First-principles data

- Ta<sub>5</sub>Pt (C2/m, No. 12), (110)-oriented surface, 6.3 Å film: PBEsol surface energy 2.98 J/m²
- ordered GaSe<sub>0.375</sub>S<sub>0.625</sub> (P3m1, No. 156), neutral selenium antisite on the sulfur site (site 3 of 5), 48-atom cell: DD-r²SCANH calculated widest gap near the Fermi level 2.627 eV, calculated gap between filled and empty levels 2.627 eV
- Cu<sub>21</sub>Si<sub>2</sub>Ge (Immm, No. 71): r²SCAN+rVV10 volume 11.5 Å³ per atom
- SrScAgSeTe2 (Cmcm): r²SCAN+D3(BJ)-ATM hole mass (harmonic mean over directions) 0.315 m_e
- RuCo<sub>3</sub>Ge<sub>3</sub>Si (R3, No. 146), neutral ruthenium antisite on the germanium site, 32-atom cell: r2SCAN density of states within about 0.4 eV of the Fermi level 0.447 states/eV per atom, spin polarisation near the Fermi level -20.07 %, net spin moment of the cell 12.27 μB, largest spin moment on one atom 1.205 μB
- Cd<sub>4</sub>BeSTe<sub>4</sub> (Cm, No. 8): PET-OMAD-S (machine-learned potential) volume 29.7 Å³ per atom
- MgSc<sub>2</sub>In (Cmcm, No. 63), neutral vacant magnesium site, 32-atom cell: HSE06 density of states within about 0.4 eV of the Fermi level 0.567 states/eV per atom
- BaHAt (P4/nmm): HSE06 formation energy -1.44 eV per atom
- Pt<sub>2</sub>Ga<sub>2</sub>Al (P-3m1, No. 164), (0001)-oriented surface, 10.3 Å film: HSE06 work function 4.31 eV
- Pt<sub>7</sub>Ag<sub>5</sub> (C2/m, No. 12), (001)-oriented surface, 6.9 Å film: r2SCAN work function 5.41 eV
- Ti<sub>8</sub>Ir<sub>2</sub>Ga (C2/m, No. 12), (110)-oriented surface, 8.2 Å film: LDA work function 3.68 eV
- Ti9Fe2Au16 (C2/m), far pair: OFR2 density of states within about 0.4 eV of the Fermi level 0.451 states/eV per atom
- Ni<sub>3</sub>Au<sub>2</sub>CuSn<sub>6</sub> (P-31m, No. 162), (11-20)-oriented surface, 7.0 Å film: r2SCAN surface energy 0.97 J/m²
- Co<sub>8</sub>NiB<sub>2</sub>Si<sub>4</sub> (I-42m, No. 121), neutral vacant cobalt site, 30-atom cell, from the pure elements: MS0 (remark: doubtful: it includes the strain energy of another functional's geometry) formation energy 1.31 eV
- YPd<sub>3</sub>Au<sub>4</sub> (I4/mmm, No. 139), (100)-oriented surface, 8.1 Å film: HSE12 calculated band gap 0.00 eV
- NiV<sub>2</sub>Se<sub>6</sub> (C2/m, No. 12), isolated sheet, 2 layers: r²SCAN+D3(BJ) cleavage energy 0.51 J/m²
- ordered BaAs<sub>1.5</sub>P<sub>1.5</sub> (Cm, No. 8): B3PW91 calculated band gap 1.55 eV
- Fe2Co (I4/mmm), (110) surface, 4.0 Å film: r2SCAN density of states within about 0.2 eV of the Fermi level 0.891 states/eV per atom, spin polarisation near the Fermi level -66.10 %, largest spin moment on one atom 3.055 μB
- TaSnPtS<sub>6</sub>, neutral vacant sulfur site (next to 1 Pt and 2 Sn) in a sheet, 27-atom cell: TM (remark: doubtful) work function 5.25 eV
- BaAu<sub>2</sub> (I4<sub>1</sub>/amd, No. 141), (110)-oriented surface, 6.3 Å film: vdW-DF work function 2.43 eV
- LiVF4 (Cmmm), (010) surface, 10.0 Å film: rMS-RPBEl largest spin moment on one atom 1.897 μB
- Zr<sub>3</sub>Pd<sub>2</sub>In (P4/mmm, No. 123), (110)-oriented surface, 8.9 Å film: HSE06 calculated band gap 0.00 eV
- Ni<sub>5</sub>Al (P-62m, No. 189), (10-10)-oriented surface, 7.4 Å film: r2SCAN mean distance to the nearest neighbour 2.395 Å, distance between the film's outermost nuclei 6.044 Å, shortest distance between two atoms 2.382 Å
- Pt<sub>2</sub>ZnGa<sub>2</sub> (P4/mbm, No. 127), (100)-oriented surface, 10.4 Å film: r2SCAN mean distance to the nearest neighbour 2.529 Å, distance between the film's outermost nuclei 9.287 Å, shortest distance between two atoms 2.492 Å
- Rb<sub>4</sub>Hg<sub>2</sub>O (C2/m, No. 12), (110)-oriented surface, 8.2 Å film: r2SCAN surface energy 0.16 J/m²
- Pt2Si3 (P63/mmc), Rh substituting for Pt, 25% Rh: LDA (VWN) density of states within about 0.4 eV of the Fermi level 0.287 states/eV per atom
- GaZnPdIr2FeTi2 (I212121): HSE06 (remark: doubtful: it includes the strain energy of another functional's geometry) formation energy -0.70 eV per atom
- Fr<sub>2</sub>MgH<sub>4</sub> (I4/mmm, No. 139), neutral vacant hydrogen site (6-fold site), 35-atom cell, from the pure elements: BLYP (remark: doubtful: it includes the strain energy of another functional's geometry) formation energy 1.11 eV
- dinickel orthosilicate spinel, titanium substituting for silicon, 1 in 4: HSE06 substitution energy -0.92 eV
- In5P3As2 (R-3m), (11-20) surface, 7.8 Å film: SevenNet-0 (machine-learned potential) surface energy 0.43 J/m²
- CaAl<sub>2</sub>O<sub>4</sub> (calcium monoaluminate) (P2<sub>1</sub>/m, No. 11), zirconium substituting for calcium, 1 in 4: PET-OMat-S (machine-learned potential) substitution energy 3.55 eV
- Y<sub>4</sub>Fe<sub>4</sub>InGa (C2/m, No. 12): HSEsol density of states within about 0.4 eV of the Fermi level 0.500 states/eV per atom, energy of mixing from Y2Fe2In and Y2Fe2Ga in the Cmmm structure 8.245 meV/atom